First-principles data

Within r²SCAN+rVV10 with HSE06 band edges, R-3c TeO3(01-12) on Pca21 ZrO2(100) is found to have a valence band discontinuity ΔE$_v$ (positive if higher in the film) of -1.44 eV and a conduction band discontinuity ΔE$_c$ (positive if higher in the film) of -3.80 eV.